- amorphous HfO2 with 6.7 OH groups/nm², intact adsorbed BCl3, coverage 0.84 per nm²: r²SCAN on r²SCAN+rVV10 geometries (remark: one small patch, and a learned potential made the glass; a bond of the surface opens) shift of the vacuum level by the adsorbate (relative to the adsorbate-free surface) 0.67 eV
- bare α-Al2O3(0001), intact adsorbed N2O, coverage 0.73 per nm²: r²SCAN on r²SCAN+rVV10 geometries shift of the vacuum level by the adsorbate (relative to the adsorbate-free surface) -0.36 eV
- α-cristobalite SiO2(101) with 4.9 single silanols per nm², intact adsorbed aniline, coverage 0.61 per nm²: r²SCAN on r²SCAN+rVV10 geometries shift of the vacuum level by the adsorbate (relative to the adsorbate-free surface) -0.42 eV
- Si(100)-p(2×2) (clean, buckled dimers), intact adsorbed COS, coverage 0.85 per nm²: r²SCAN on r²SCAN+rVV10 geometries (remark: partly dissociated, with a bond stretched by over 18%) shift of the vacuum level by the adsorbate (relative to the adsorbate-free surface) 0.48 eV
- hydroxylated m-ZrO2(-111) slab with 4.5 bridge-bonded OH per nm² of surface, intact adsorbed MoO2Cl2, coverage 0.75 per nm²: r²SCAN on r²SCAN+rVV10 geometries (remark: a bond of the surface opens) shift of the vacuum level by the adsorbate (relative to the adsorbate-free surface) 0.66 eV
- adsorbate-free β-Si3N4(0001), intact adsorbed HCl, coverage 0.67 per nm²: r²SCAN on r²SCAN+rVV10 geometries (remark: the surface is metastable, as it has a lower form; at best metastable, as a reacted form is lower) shift of the vacuum level by the adsorbate (relative to the adsorbate-free surface) -0.59 eV